{"formula": "cubic AuAl₂", "sg": "#225", "case": "self-supporting film (orientation (111), thickness 3.12 nm), [101̄] transport at 300 K, 27 atomic layers, two Al-terminated surfaces with an as-cut outer Al–Au interlayer distance of 0.87 Å", "xc": "PBEsol on rescaled r2SCAN geometries", "remark": "not checked against measurements", "width-normalized ballistic conductance [G₀/nm]": 24.8, "Sharvin conductance per unit cross section GSh/A [×10¹⁵ S/m²]": 0.616, "per-area ballistic conductance ratio (G/A)/(G/A)_bulk": 0.858, "fraction of bulk conductivity at the same constant scattering time": 0.637}
{"formula": "hexagonal VSi₂", "sg": "#180", "case": "self-supporting film (orientation (101̄0), thickness 1.13 nm), [12̄10] transport at 300 K, 17-atomic-layer slab with two Si-terminated surfaces, each cleaved 0.64 Å above the underlying Si layer", "xc": "PBEsol on rescaled r2SCAN geometries", "remark": "not checked against measurements; functionals differ widely on its moments", "width-normalised ballistic conductance for a chemical potential shift of -0.2 eV [G₀/nm]": 4.67, "width-normalised ballistic conductance for a chemical potential shift of -0.1 eV [G₀/nm]": 4.18, "width-normalised ballistic conductance for a chemical potential shift of +0.1 eV [G₀/nm]": 4.15, "width-normalised ballistic conductance for a chemical potential shift of +0.2 eV [G₀/nm]": 4.80}
{"formula": "trigonal Ta₂N", "sg": "#164", "case": "self-supporting film (orientation (0001), thickness 2.45 nm), [11̄00] transport at 300 K, 15 atomic layers, two Ta-terminated surfaces with an as-cut outer Ta–N interlayer distance of 1.26 Å", "xc": "PBEsol on rescaled r2SCAN geometries", "remark": "not checked against measurements", "width-normalized ballistic conductance [G₀/nm]": 17.3, "Sharvin conductance per unit cross section GSh/A [×10¹⁵ S/m²]": 0.550, "per-area ballistic conductance ratio (G/A)/(G/A)_bulk": 0.789, "fraction of bulk conductivity at the same constant scattering time": 0.653}
{"formula": "trigonal Ni₂Al₃", "sg": "#164", "case": "self-supporting film (orientation (112̄0), thickness 1.4 nm), 7-atomic-layer film with current flowing along [0001] at 300 K", "xc": "r²SCAN", "remark": "not checked against measurements", "width-normalized ballistic conductance [G₀/nm]": 10.2, "Sharvin conductance per unit cross section GSh/A [×10¹⁵ S/m²]": 0.564, "per-area ballistic conductance ratio (G/A)/(G/A)_bulk": 1.32, "fraction of bulk conductivity at the same constant scattering time": 1.04}
{"formula": "cubic ZrN", "sg": "#225", "case": "self-supporting film (orientation (100), thickness 2.98 nm), 13-atomic-layer film with current flowing along [001] at 300 K", "xc": "r²SCAN", "remark": "not checked against measurements", "width-normalised ballistic conductance for a chemical potential shift of -0.2 eV [G₀/nm]": 34.8, "width-normalised ballistic conductance for a chemical potential shift of -0.1 eV [G₀/nm]": 35.8, "width-normalised ballistic conductance for a chemical potential shift of +0.1 eV [G₀/nm]": 36.8, "width-normalised ballistic conductance for a chemical potential shift of +0.2 eV [G₀/nm]": 38.2}
{"formula": "OsAl", "sg": "Pm-3m", "case": "free-standing 3.03 nm thick (111) film, 35 atomic layers, both faces Al-terminated, 300 K, current along [10-1]", "xc": "PBEsol on rescaled r2SCAN geometries", "remark": "not checked against measurements", "width-normalized ballistic conductance [G₀/nm]": 34.7, "Sharvin conductance per unit cross section GSh/A [×10¹⁵ S/m²]": 0.888, "per-area ballistic conductance ratio (G/A)/(G/A)_bulk": 0.648, "fraction of bulk conductivity at the same constant scattering time": 0.398}
{"formula": "tetragonal Pt₂Si", "sg": "#139", "case": "self-supporting film (orientation (101), thickness 0.33 nm), [010] transport at 300 K, 3 atomic layers, two Pt-terminated surfaces with an as-cut outer Pt–Si interlayer distance of 0.82 Å", "xc": "r²SCAN", "remark": "not checked against measurements", "width-normalized ballistic conductance [G₀/nm]": 3.71, "Sharvin conductance per unit cross section GSh/A [×10¹⁵ S/m²]": 0.874, "per-area ballistic conductance ratio (G/A)/(G/A)_bulk": 1.76, "fraction of bulk conductivity at the same constant scattering time": 1.33}
{"formula": "cubic CoSi", "sg": "#198", "case": "self-supporting film (orientation (110), thickness 0.62 nm), Si-terminated 12-layer film, both faces cut 0.58 Å above the next Co/Si layer, one-sided ordered O adsorption of 3.7 atoms/nm² on top, at 300 K, conduction along [001]", "xc": "RPBE on rescaled r2SCAN geometries", "remark": "not checked against measurements; functionals differ widely on its moments", "width-normalised ballistic conductance for a chemical potential shift of -0.2 eV [G₀/nm]": 1.43, "width-normalised ballistic conductance for a chemical potential shift of -0.1 eV [G₀/nm]": 2.05, "width-normalised ballistic conductance for a chemical potential shift of +0.1 eV [G₀/nm]": 2.59, "width-normalised ballistic conductance for a chemical potential shift of +0.2 eV [G₀/nm]": 2.60}
{"formula": "tetragonal TaP", "sg": "#109", "case": "self-supporting film (orientation (001), thickness 0.57 nm), 4-atomic-layer asymmetric slab, ordered O adsorption on the Ta-terminated top side at 9 × 10¹⁴ atoms/cm², 300 K, conduction along the high-conductance in-plane <100> axis", "xc": "PBEsol on rescaled r2SCAN geometries", "remark": "not checked against measurements", "width-normalized ballistic conductance [G₀/nm]": 4.22, "Sharvin conductance per unit cross section GSh/A [×10¹⁵ S/m²]": 0.577, "per-area ballistic conductance ratio (G/A)/(G/A)_bulk": 11.3, "fraction of bulk conductivity at the same constant scattering time": 12.1}
{"formula": "Cu", "sg": "Fm-3m", "case": "free-standing 1.24 nm thick (111) film, 6 atomic layers, with 9 Cl atoms/nm² adsorbed in an ordered layer on the top face, 300 K, current along [1-21]", "xc": "RPBE on rescaled r2SCAN geometries", "remark": "not checked against measurements; the adsorbed atoms are so close that they probably repel and overlap", "width-normalized ballistic conductance [G₀/nm]": 17.2, "Sharvin conductance per unit cross section GSh/A [×10¹⁵ S/m²]": 1.05, "per-area ballistic conductance ratio (G/A)/(G/A)_bulk": 0.975, "fraction of bulk conductivity at the same constant scattering time": 0.839, "fraction of the adsorbate-free film's ballistic conductance along the same lattice direction": 0.981}
{"formula": "tetragonal Al₃Hf", "sg": "#139", "case": "self-supporting film (orientation (001), thickness 1.11 nm), D022-ordered, 5-monolayer slab, Al termination at both surfaces, T = 300 K, current parallel to [010]", "xc": "PBEsol on rescaled r2SCAN geometries", "remark": "not checked against measurements", "width-normalized ballistic conductance [G₀/nm]": 6.64, "Sharvin conductance per unit cross section GSh/A [×10¹⁵ S/m²]": 0.466, "per-area ballistic conductance ratio (G/A)/(G/A)_bulk": 0.894, "fraction of bulk conductivity at the same constant scattering time": 0.700}
{"formula": "trigonal Pt₂Al₃", "sg": "#164", "case": "self-supporting film (orientation (011̄2), thickness 0.85 nm), 12-atomic-layer film with current flowing along [21̄1̄0] at 300 K", "xc": "PBEsol + non-self-consistent spin-orbit coupling on rescaled r2SCAN geometries", "remark": "not checked against measurements", "width-normalized ballistic conductance [G₀/nm]": 5.53, "Sharvin conductance per unit cross section GSh/A [×10¹⁵ S/m²]": 0.507, "per-area ballistic conductance ratio (G/A)/(G/A)_bulk": 1.06, "fraction of bulk conductivity at the same constant scattering time": 0.665}
{"formula": "cubic Ag", "sg": "#225", "case": "self-supporting film (orientation (111), thickness 1.19 nm), 5-atomic-layer slab, ordered O adsorption on the top side at a coverage of 6.9 × 10¹⁴ atoms/cm², conduction along [12̄1] at 300 K", "xc": "PBEsol on rescaled r2SCAN geometries", "remark": "not checked against measurements", "width-normalized ballistic conductance [G₀/nm]": 10.2, "Sharvin conductance per unit cross section GSh/A [×10¹⁵ S/m²]": 0.678, "per-area ballistic conductance ratio (G/A)/(G/A)_bulk": 0.765, "fraction of bulk conductivity at the same constant scattering time": 0.467, "relative contribution of the majority spin channel to the total ballistic conductance [%]": 54, "fraction of the adsorbate-free film's ballistic conductance along the same lattice direction": 0.784}
{"formula": "HfSi2", "sg": "Cmcm", "case": "free-standing 0.97 nm thick (010) film, 6 atomic layers, both faces Si-terminated and cut 2.10 Å above the next Hf layer, 300 K, current along [100]", "xc": "PBEsol + non-self-consistent spin-orbit coupling on rescaled r2SCAN geometries", "remark": "not checked against measurements", "width-normalized ballistic conductance [G₀/nm]": 10.1, "Sharvin conductance per unit cross section GSh/A [×10¹⁵ S/m²]": 0.812, "per-area ballistic conductance ratio (G/A)/(G/A)_bulk": 2.20, "fraction of bulk conductivity at the same constant scattering time": 1.47}
{"formula": "tetragonal Al₃Zr", "sg": "#139", "case": "self-supporting film (orientation (101), thickness 0.44 nm), D0_23, 9 layers, both faces aluminum-terminated, cutting plane 0.49 Å above the next aluminum layer, 300 K, conduction along [010]", "xc": "r²SCAN", "remark": "not checked against measurements; the relaxation wasn't fully converged; magnetic here, unlike the bulk, perhaps spuriously; functionals differ widely on its moments", "width-normalized ballistic conductance [G₀/nm]": 2.97, "Sharvin conductance per unit cross section GSh/A [×10¹⁵ S/m²]": 0.526, "per-area ballistic conductance ratio (G/A)/(G/A)_bulk": 1.21, "fraction of bulk conductivity at the same constant scattering time": 0.612, "relative contribution of the majority spin channel to the total ballistic conductance [%]": 54}
{"formula": "hexagonal Al₃Ir", "sg": "#194", "case": "self-supporting film (orientation (112̄0), thickness 1.49 nm), 7-atomic-layer film with current flowing along [11̄00] at 300 K", "xc": "PBEsol on rescaled r2SCAN geometries", "remark": "not checked against measurements", "width-normalised ballistic conductance for a chemical potential shift of -0.2 eV [G₀/nm]": 6.20, "width-normalised ballistic conductance for a chemical potential shift of -0.1 eV [G₀/nm]": 6.53, "width-normalised ballistic conductance for a chemical potential shift of +0.1 eV [G₀/nm]": 6.73, "width-normalised ballistic conductance for a chemical potential shift of +0.2 eV [G₀/nm]": 6.25}
{"formula": "TaC", "sg": "Fm-3m", "case": "free-standing 2.97 nm thick (111) film, 23 atomic layers, both faces Ta-terminated, 300 K, current along [1-21]", "xc": "RPBE on rescaled r2SCAN geometries", "remark": "not checked against measurements", "width-normalized ballistic conductance [G₀/nm]": 20.8, "Sharvin conductance per unit cross section GSh/A [×10¹⁵ S/m²]": 0.539, "per-area ballistic conductance ratio (G/A)/(G/A)_bulk": 0.494, "fraction of bulk conductivity at the same constant scattering time": 0.321}
{"formula": "cubic RuSi", "sg": "#221", "case": "self-supporting film (orientation (110), thickness 2.27 nm), 11-atomic-layer film with current flowing along [001] at 300 K", "xc": "r²SCAN", "remark": "not checked against measurements", "width-normalized ballistic conductance [G₀/nm]": 17.8, "Sharvin conductance per unit cross section GSh/A [×10¹⁵ S/m²]": 0.609, "per-area ballistic conductance ratio (G/A)/(G/A)_bulk": 1.41, "fraction of bulk conductivity at the same constant scattering time": 1.09}
{"formula": "trigonal Pd₂Al₃", "sg": "#164", "case": "self-supporting film (orientation (0001), thickness 1.03 nm), [11̄00] transport at 300 K, 10 atomic layers, two Al-terminated surfaces with an as-cut outer Al–Pd interlayer distance of 1.02 Å", "xc": "RPBE on rescaled r2SCAN geometries", "remark": "not checked against measurements", "width-normalized ballistic conductance [G₀/nm]": 7.07, "Sharvin conductance per unit cross section GSh/A [×10¹⁵ S/m²]": 0.524, "per-area ballistic conductance ratio (G/A)/(G/A)_bulk": 0.936, "fraction of bulk conductivity at the same constant scattering time": 0.990}
{"formula": "cubic Mo₃Si", "sg": "#223", "case": "self-supporting film (orientation (100), thickness 0.18 nm), 1 atomic plane thick, symmetric Mo/Si-terminated slab, at 300 K, I ∥ the better-conducting in-plane <100> axis", "xc": "RPBE on rescaled r2SCAN geometries", "remark": "not checked against measurements; partly reconstructed from the ideal cut; functionals differ widely on its moments; very sensitive to the Fermi level", "width-normalised ballistic conductance for a chemical potential shift of -0.2 eV [G₀/nm]": 2.92, "width-normalised ballistic conductance for a chemical potential shift of -0.1 eV [G₀/nm]": 1.42, "width-normalised ballistic conductance for a chemical potential shift of +0.1 eV [G₀/nm]": 1.65, "width-normalised ballistic conductance for a chemical potential shift of +0.2 eV [G₀/nm]": 3.51}
{"formula": "cubic OsSi", "sg": "#221", "case": "self-supporting film (orientation (110), thickness 3.95 nm), 19-atomic-layer film with current flowing along [11̄0] at 300 K", "xc": "r²SCAN", "remark": "not checked against measurements", "width-normalized ballistic conductance [G₀/nm]": 17.9, "Sharvin conductance per unit cross section GSh/A [×10¹⁵ S/m²]": 0.352, "per-area ballistic conductance ratio (G/A)/(G/A)_bulk": 0.770, "fraction of bulk conductivity at the same constant scattering time": 0.528}
{"formula": "TiSi2", "sg": "Fddd", "case": "free-standing 0.62 nm thick (010) film, with a the shortest axis and c the longest, 9 atomic layers, both faces Si-terminated and cut 0.72 Å above the next Ti layer, with 4.9 F atoms/nm² adsorbed in an ordered layer on the top face, 300 K, current along [100]", "xc": "PBEsol on rescaled r2SCAN geometries", "remark": "not checked against measurements", "width-normalized ballistic conductance [G₀/nm]": 2.23, "Sharvin conductance per unit cross section GSh/A [×10¹⁵ S/m²]": 0.281, "per-area ballistic conductance ratio (G/A)/(G/A)_bulk": 0.417, "fraction of bulk conductivity at the same constant scattering time": 0.179, "fraction of the adsorbate-free film's ballistic conductance along the same lattice direction": 0.558}
{"formula": "cubic RhAl", "sg": "#221", "case": "self-supporting film (orientation (110), thickness 5.05 nm), 24-atomic-layer film with current flowing along [11̄0] at 300 K", "xc": "r²SCAN", "remark": "not checked against measurements", "width-normalized ballistic conductance [G₀/nm]": 24.1, "Sharvin conductance per unit cross section GSh/A [×10¹⁵ S/m²]": 0.370, "per-area ballistic conductance ratio (G/A)/(G/A)_bulk": 0.900, "fraction of bulk conductivity at the same constant scattering time": 0.781}
{"formula": "orthorhombic Ni₂Si", "sg": "#62", "case": "self-supporting film (orientation (100), thickness 1.23 nm), [010] transport at 300 K, 30-atomic-layer slab with two Ni-terminated surfaces, each cleaved 0.63 Å above the underlying Ni layer", "xc": "RPBE on rescaled r2SCAN geometries", "remark": "not checked against measurements", "width-normalized ballistic conductance [G₀/nm]": 8.46, "Sharvin conductance per unit cross section GSh/A [×10¹⁵ S/m²]": 0.521, "per-area ballistic conductance ratio (G/A)/(G/A)_bulk": 0.808, "fraction of bulk conductivity at the same constant scattering time": 0.630}
{"formula": "tetragonal Ta₂Si", "sg": "#140", "case": "self-supporting film (orientation (110), thickness 0.29 nm), [001] transport at 300 K, 3 atomic layers, two Ta-terminated surfaces with an as-cut outer Ta–Si interlayer distance of 0.75 Å", "xc": "r²SCAN", "remark": "not checked against measurements; the relaxation wasn't fully converged; magnetic here, unlike the bulk, perhaps spuriously; functionals differ widely on its moments", "width-normalized ballistic conductance [G₀/nm]": 3.23, "Sharvin conductance per unit cross section GSh/A [×10¹⁵ S/m²]": 0.861, "per-area ballistic conductance ratio (G/A)/(G/A)_bulk": 1.66, "fraction of bulk conductivity at the same constant scattering time": 1.68, "relative contribution of the majority spin channel to the total ballistic conductance [%]": 46}
{"formula": "Mo", "sg": "Im-3m", "case": "free-standing 1.18 nm thick (111) film, 13 atomic layers, with 5.8 H atoms/nm² adsorbed in an ordered layer on the top face, 300 K, current along [1-21]", "xc": "r²SCAN", "remark": "not checked against measurements", "width-normalised ballistic conductance for a chemical potential shift of -0.2 eV [G₀/nm]": 6.78, "width-normalised ballistic conductance for a chemical potential shift of -0.1 eV [G₀/nm]": 6.50, "width-normalised ballistic conductance for a chemical potential shift of +0.1 eV [G₀/nm]": 7.49, "width-normalised ballistic conductance for a chemical potential shift of +0.2 eV [G₀/nm]": 6.08}
{"formula": "hexagonal Co", "sg": "#194", "case": "self-supporting film (orientation (0001), thickness 1.19 nm), 6-atomic-layer slab, ordered F adsorption on the top side at a coverage of 9.6 × 10¹⁴ atoms/cm², conduction along [112̄0] at 300 K", "xc": "RPBE on rescaled PBEsol geometries", "remark": "not checked against measurements", "width-normalised ballistic conductance for a chemical potential shift of -0.2 eV [G₀/nm]": 13.5, "width-normalised ballistic conductance for a chemical potential shift of -0.1 eV [G₀/nm]": 12.6, "width-normalised ballistic conductance for a chemical potential shift of +0.1 eV [G₀/nm]": 13.8, "width-normalised ballistic conductance for a chemical potential shift of +0.2 eV [G₀/nm]": 15.2}